carbon (Fd-3m), brittle cleavage parallel to the (100) crystallographic plane, cut between atomic planes 0.89 Å apart | r²SCAN (remark: not checked against measurements) | relaxed W_sep (1×1 cell, total for the two surfaces) 17.81 J m-2 | unrelaxed work of separation (both surfaces combined) 18.55 J m-2 | σ_max of the rigid traction–separation curve 222.7 GPa | opening δ at σ_max 0.6 Å | unrelaxed cleavage energy per broken bond 3.66 eV